Computed values

Calculations on Cs₆Te₂SeS [P3, no. 143] with optB86b-vdW (remark: doubtful) yield a conduction-band effective mass of 0.65 m0.

With PBE0, we obtain for MgCd₂C₃N₆ [C2/m, no. 12] a theoretical bandgap of 4.34 eV.

With N12, we obtain for LaYCdZn [P4mm] a ΔHf of -0.30 eV/atom.

Calculations on AgAlIn2 [Amm2] with DFT-HSE06 (remark: doubtful: the k-mesh, or the interpolation on it, may be too coarse) yield a N(E) within ~0.2 eV of EF of 0.342 states/eV per atom and a ⟨vF⟩ of 11.58 10⁵ m/s.

Calculations on ZrNbCN [Pmma, no. 51] with DFT-HSE06 (remark: doubtful: it includes the strain energy of another functional's geometry) yield a ΔHf of -1.16 eV/atom.

With r2SCAN+SOC, we obtain for zirconium nitride (ZrN) [R3m, no. 160] a N(E) within ~0.2 eV of EF of 0.103 states/eV per atom.

With DFT-HSE06, we obtain for NbTi₃Si₂Ge₂ [Pmmm, no. 47] (remark: doubtful: it includes the strain energy of another functional's geometry) a ΔHf of -0.49 eV/atom.

Calculations on HfSn₃S₆Se₂ [R-3m, no. 166] with LC-ωPBE+SOC yield a theoretical bandgap of 5.70 eV.

Calculations on Sc₂AlO [P6₃/mmc, no. 194] with N12 yield a volume per atom of 15.3 Å³ per atom.

Calculations on Cd₂AgAu₅ [I4/mmm, no. 139] with DFT-HSE06 yield a ΔHf of -0.15 eV/atom.

With revTPSS, we obtain for ordered Mg₀.₅Cd₀.₅S [R3m, no. 160] (ε_[0001] = +0.5%, uniaxial) an E_strain of 0.108 meV per atom and a uniaxial stress (tension positive) of 0.338 GPa.

With DFT-PBEsol, we obtain for ordered Zn₀.₇₅Cd₀.₂₅O [Pmmm, no. 47] a volume per atom of 10.6 Å³ per atom.

With r2SCAN+SOC, we obtain for LaLu₃O₆ [Pmn2₁, no. 31] ((100)-plane biaxial strain: -1%) a theoretical bandgap of 2.81 eV.

Calculations on Ti₂PtPdGa₂ [P-6m2, no. 187] (16 GPa) with WC yield a volume per atom of 13.8 Å³ per atom.

Calculations on RuIr₅ [Cmmm, no. 65] ((001)-plane biaxial strain: +2%) with DFT-PBEsol yield a volume per atom of 14.3 Å³ per atom.

With OFR2, we obtain for WNi₂ [Immm, no. 71] a volume per atom of 12.0 Å³ per atom.

With PET-MAD-S 1.6 (machine-learned potential), we obtain for CsCu₂F₃ [Immm, no. 71] (remark: doubtful: it relaxed to a cell whose proportions differ from the given one's by over 8%) a volume per atom of 16.6 Å³ per atom.

Calculations on B19 WIr [Pmma, no. 51] (-2.25% biaxial strain in (010), no Poisson relaxation) with DFT-PBEsol yield a N(E) within ~0.2 eV of EF of 0.574 states/eV per atom, a ⟨vF⟩ of 6.138 10⁵ m/s, an E_strain of 44.37 meV per atom and a half-trace of the in-plane stress tensor (compression negative) of -22.77 GPa.

Calculations on Zr2InMg [P4/mmm] (on the lattice of Zr2InAl) with BLYP yield a N(E) within ~0.2 eV of EF of 0.935 states/eV per atom and a ⟨vF⟩ of 3.026 10⁵ m/s.

Calculations on RbPBr₆ [C2/m, no. 12] (constrained to the RbPCl₆ lattice) with DFT-PBEsol yield a N(E) within ~0.2 eV of EF of 0.059 states/eV per atom.

Calculations on AlNb₂MoW₂ [C2/m, no. 12] with PET-MAD-S 1.6 (machine-learned potential) yield a bulk modulus of 186 GPa.

Calculations on Rb₂AuH₅ [I4mm, no. 107] with SevenNet-0+D3(BJ) (machine-learned potential) (remark: doubtful: it relaxed to a cell whose proportions differ from the given one's by over 8%) yield a ΔHf of -0.20 eV/atom.

With DFT (LDA), we obtain for HfRhNiCu [Pmmm, no. 47] ((001)-plane biaxial strain: +0.8%) a volume per atom of 13.3 Å³ per atom.

With DFT-r2SCAN, we obtain for Al₃BAs₄ [Amm2, no. 38] a volume per atom of 20.6 Å³ per atom.